Calculated properties

When ordered Hg₀.₂₅Zn₀.₇₅S in P4̄3m, No. 215 is calculated with DFT (r2SCAN), the min. optical phonon freq. at Γ (imag. as negative) is 48.47 cm^-1, the average high-frequency dielectric constant is 6.127, the direction-averaged n(0) is 2.475 and the birefringence (ne − no) is 0.000.
We ran rMS-RPBEl on Cu2AgZn in P4/mmm and found that its near-Fermi-level density of states (DOS, window half-width ≈ 0.2 eV) is 0.280 states/eV per atom and its average band velocity magnitude at EF is 10.56 10⁵ m/s.